First-principles data

PBEsol gives tetragonal BaOsSi (#129) a net moment of 0.00 μB per atom.
r²SCAN+rVV10 predicts that orthorhombic Nb3C2 (#70) has a net moment of 0.00 μB per atom.
r²SCAN+rVV10 with independent particles and HSE06's gap, at 589 nm gives chalcopyrite silver aluminum sulfide a birefringence at 589 nm, if that lies below the direct gap of 0.066 and a refractive index at 589 nm, if that lies below the direct gap of 2.37.
r2SCAN predicts that Ta5Ga3B (P63/mcm) has a density of 13.59 g/cm³, an energy above competing phases of -28 meV/atom, a cohesive energy of 6.55 eV/atom and a states at Fermi level of 0.24 per eV per atom.
r2SCAN gives a (100)-oriented orthorhombic Mg2Cd3Se5 surface (#36) a surface energy of 0.35 J/m².
r2SCAN predicts that orthorhombic CuGeAsS (#31) has a density of 5.02 g/cm³, an energy above competing phases of -15 meV/atom and a cohesive energy of 3.66 eV/atom.
r²SCAN+rVV10 gives a (301)-oriented tetragonal Cd2SiTe4 surface (#121) a surface energy of 0.38 J/m².
HSE06 gives orthorhombic ZnInAsTe (#31) a calculated least direct gap of 1.24 eV.
r²SCAN+U gives CeVO4F (C2/m) an energy of formation of -3.12 eV per atom.
full matrix elements in PBEsol, on HSE06's bands predicts that Hg2ZnS3 (Cmc21) has an electron mobility from full matrix elements of 960 cm²/(V s).
DD-RSH-CAM with spin-orbit coupling gives Ba3SrNb2O9 (P63/m) a calculated excess of the least direct gap over the band gap by DD-RSH-CAM of 0.03 eV.
r²SCAN with independent particles and HSE06's gap, at long wavelengths gives BiTaO4 (Pnna) a long-wave birefringence by independent particles of 0.032 and a long-wave refractive index by independent particles of 2.23.
r2SCAN gives a (001)-oriented orthorhombic CdSnAsP surface (#24) (alternative termination) (remark: may be polar) a surface energy of 0.98 J/m².
r2SCAN gives a (11-1)-oriented monoclinic Sc4ZrO surface (#15) a work function of 3.16 eV.
r²SCAN+rVV10 predicts that cubic Li2PdIn (#216) has a density of 6.15 g/cm³, an energy above competing phases of -33 meV/atom, a cohesive energy of 3.08 eV/atom and a states at Fermi level of 0.35 per eV per atom.
HSE06 gives 2H-YCuO2 (#194) a calculated least direct gap of 4.06 eV.
r2SCAN gives hexagonal Ti2SbP (#194) a width of the hyperbolic range of photon energy of 0.00 eV, a chroma C* of 7, a lightness L* of 72, a redness a* of 4, a yellowness b* of -6 and a least plasma energy over polarisations of 2.31 eV.
r2SCAN gives Ba3Pt2 (R-3) a volume of 33.9 Å³ per atom.
r2SCAN predicts that monoclinic TeSe2 (#5) has a calculated Kane energy of the transition across the least direct gap of 2.65 eV.
r2SCAN gives a (0001)-oriented rhombohedral CaSc3Ni8 surface (#160) (ISPIN = 1) a surface energy of 1.51 J/m².
PBEsol predicts that a (105)-oriented tetragonal Sc4Zn surface (#139) has a work function of 3.69 eV.
r2SCAN gives Y3HgSe2 (Immm) an energy of formation of -1.55 eV per atom.
r2SCAN gives orthorhombic Ti3MoGa2 (#65) a net moment of 0.00 μB per atom.
a photodiode's simulation (drift-diffusion, with HSE06's gap and carriers and r²SCAN+rVV10's spectrum) predicts that tetragonal Cd4BeS5 (#82) has a bandwidth-efficiency product of 0.00 GHz and a quantum efficiency at 850 nm of 0.00 %.